Compound & Symmetry & Functional & Result \\
\hline
Al$_7$InAu$_8$Na$_2$ & P1 & r2SCAN & formation energy -0.4 eV/atom \\
Bi$_2$YO$_3$Cl$_3$ & C2/m & r2SCAN+D4 & energy above competing phases 6 meV/atom \\
BiAlK$_2$H$_2$ & Imm2 & r2SCAN & formation energy -0.4 eV/atom \\
InMgLu & P$\bar{6}$2m & r2SCAN & lowest plasma frequency of any direction 2.04 eV; highest plasma frequency of any direction 2.74 eV; root-mean-square Fermi velocity 6.06 10⁵ m/s; resistivity times mean free path 58.0 10⁻¹⁶ Ω m²; resistivity times mean free path, along the best axis 41.9 10⁻¹⁶ Ω m²; resistivity times mean free path, along the worst axis 71.7 10⁻¹⁶ Ω m² \\
IF$_3$ & Cmcm & r2SCAN+rVV10 & density 4.54 g/cm³; energy above competing phases 107 meV/atom; cohesive energy 2.48 eV/atom \\
Rh$_2$YSi & R$\bar{3}$m & r2SCAN+rVV10 & density 8.18 g/cm³; energy above competing phases 15 meV/atom; cohesive energy 6.27 eV/atom; states at Fermi level 0.47 per eV per atom \\
Ba$_3$SeS$_2$ & P$\bar{3}$m1 & HSE06 & formation energy -2.3 eV/atom \\
HgGa2Te4 & Pc & r2SCAN & volume 33 Å³/atom \\